Computed values

Q: What does HSE06 (partly with r²SCAN force constants) + T-matrix and Boltzmann transport give for W on Si's site in 3C-SiC (F-43m) (charge +2, no free-carrier scattering, 1e20 defects/cm³) (remark: the same calculation in r2SCAN missed its lab check on dopants that give free carriers; the defect's scattering is probably a little low; from a small supercell, whose images affect the defect strongly)?
A: The mean defect scattering rate of 2 THz phonons is 3.5 ns⁻¹, the mean defect scattering rate of 3 THz phonons is 44 ns⁻¹, the mean defect scattering rate of 4 THz phonons is 690 ns⁻¹, the mean defect scattering rate of 6 THz phonons is 150 ns⁻¹, the mean defect scattering rate of 8 THz phonons is 97 ns⁻¹ and the mean defect scattering rate of 12 THz phonons is 95 ns⁻¹.

Q: What does PBEsol (partly with r²SCAN force constants) + T-matrix and Boltzmann transport give for a B atom occupying a Ga lattice site (B(Ga)) in β-gallium oxide (C2/m) (tetrahedral Ga site, neutral, B relaxed off the site, 1e20 defects/cm³) (remark: the same calculation in r2SCAN missed its lab check)?
A: The mean defect scattering rate of 1.5 THz phonons is 2.1 ns⁻¹, the mean defect scattering rate of 2 THz phonons is 7.2 ns⁻¹, the mean defect scattering rate of 3 THz phonons is 30 ns⁻¹, the mean defect scattering rate of 4 THz phonons is 59 ns⁻¹ and the mean defect scattering rate of 6 THz phonons is 100 ns⁻¹.